Computed values

With ωB97M-V//ωB97X-D3(BJ), we obtain for gaseous WOF4(AsH3) (name: (arsine)tetrafluorooxotungsten) a As 4p share of the orbital emptied by vertical ionization of 60 %, a As 4s share of the orbital emptied by vertical ionization of 10 %, a H 1s share of the orbital emptied by vertical ionization of 10 %, a F 2p share of the orbital emptied by vertical ionization of 9 %, a O 2p share of the orbital emptied by vertical ionization of 6 % and a root-mean-square radius of the orbital emptied by vertical ionization of 1.9 Å.

With ωB97M-V//ωB97X-D3(BJ), we obtain for gaseous AsH(NH2) (name: amidohydridoarsenic) a As 4p share of the orbital emptied by vertical ionization of 79 %, a N 2p share of the orbital emptied by vertical ionization of 19 % and a root-mean-square radius of the orbital emptied by vertical ionization of 1.6 Å.

Calculations on gaseous WOCl4(AsH3) (name: (arsine)tetrachlorooxotungsten) with ωB97M-V//ωB97X-D3(BJ) yield a As 4p share of the orbital emptied by vertical ionization of 40 %, a Cl 3p share of the orbital emptied by vertical ionization of 35 %, a As 4s share of the orbital emptied by vertical ionization of 10 %, a H 1s share of the orbital emptied by vertical ionization of 8 %, a O 2p share of the orbital emptied by vertical ionization of 4 % and a root-mean-square radius of the orbital emptied by vertical ionization of 2.3 Å.

Calculations on gaseous As(SiH3)3 (name: tris(silyl)arsine) with ωB97M-V//ωB97X-D3(BJ) yield a As 4p share of the orbital emptied by vertical ionization of 64 %, a H 1s share of the orbital emptied by vertical ionization of 14 %, a As 4s share of the orbital emptied by vertical ionization of 10 %, a Si 3p share of the orbital emptied by vertical ionization of 9 % and a root-mean-square radius of the orbital emptied by vertical ionization of 1.9 Å.

Calculations on gaseous AsH (name: arsenic monohydride) with ωB97M-V//ωB97X-D3(BJ) yield a As 4p share of the orbital emptied by vertical ionization of 99 % and a root-mean-square radius of the orbital emptied by vertical ionization of 1.4 Å.

With ωB97M-V//ωB97X-D3(BJ), we obtain for gaseous As(vinyl)3 (name: trivinylarsine) a As 4p share of the orbital emptied by vertical ionization of 49 %, a C 2p share of the orbital emptied by vertical ionization of 31 %, a As 4s share of the orbital emptied by vertical ionization of 11 %, a H 1s share of the orbital emptied by vertical ionization of 6 % and a root-mean-square radius of the orbital emptied by vertical ionization of 2.0 Å.

Calculations on gaseous AsH(OMe) (name: hydrido(methoxo)arsenic) with ωB97M-V//ωB97X-D3(BJ) yield a As 4p share of the orbital emptied by vertical ionization of 81 %, a O 2p share of the orbital emptied by vertical ionization of 16 % and a root-mean-square radius of the orbital emptied by vertical ionization of 1.6 Å.

With ωB97M-V//ωB97X-D3(BJ), we obtain for gaseous AsMe2 (name: dimethylarsenic) a As 4p share of the orbital emptied by vertical ionization of 91 %, a H 1s share of the orbital emptied by vertical ionization of 8 % and a root-mean-square radius of the orbital emptied by vertical ionization of 1.6 Å.

Calculations on gaseous AsH2Et (name: ethylarsine) with ωB97M-V//ωB97X-D3(BJ) yield a As 4p share of the orbital emptied by vertical ionization of 65 %, a C 2p share of the orbital emptied by vertical ionization of 14 %, a As 4s share of the orbital emptied by vertical ionization of 12 %, a H 1s share of the orbital emptied by vertical ionization of 8 % and a root-mean-square radius of the orbital emptied by vertical ionization of 1.8 Å.

Calculations on gaseous AsH2(NCO) (name: (isocyanato)arsine) with ωB97M-V//ωB97X-D3(BJ) yield a As 4p share of the orbital emptied by vertical ionization of 39 %, a N 2p share of the orbital emptied by vertical ionization of 26 %, a O 2p share of the orbital emptied by vertical ionization of 12 %, a As 4s share of the orbital emptied by vertical ionization of 11 %, a H 1s share of the orbital emptied by vertical ionization of 7 % and a root-mean-square radius of the orbital emptied by vertical ionization of 1.9 Å.